Simulation summary

- InGe2As (Pmn21): r²SCAN+rVV10 bulk modulus 63 GPa
- Tl6Ti2O6S (P21/m): r²SCAN+rVV10 energy of formation -1.74 eV per atom
- Li2MgSe2 (P3m1): DD-RSH-CAM with spin-orbit coupling calculated band gap 4.04 eV
- Hg2W3MoSe8 (P-3m1): r²SCAN+rVV10 energy of formation -0.54 eV per atom